DFT results

Q: What does ωB97M-V/SMD//B3LYP-D4 give for the first intermediate in the aqueous cleavage of the B-O bond of B(OH)2-OSi(OH)3 (a cluster model of borosilicate glass) by HF (no further explicit waters, etchant at 1 mol/L, associative path; at this point: adduct)?
A: The B(central)–O(leaving) Wiberg index is 0.72, the partial charge on the central B from IAO population analysis is 0.95 e, the IAO charge q(O) of the leaving atom is -0.92 e and the WBI(B–F, new bond) is 0.54.